Calculated properties

* diamond cubic Si, carbon-vacancy pair (C(Si)–V(Si)), charge -2, C1 but nearly Cs symmetry, local vibrational mode: the highest of 2: HSE06 at r2SCAN's lattice (remark: the ground state's spin is unsure) ω_harm (64-site cell, 1 k-point) 788 cm⁻¹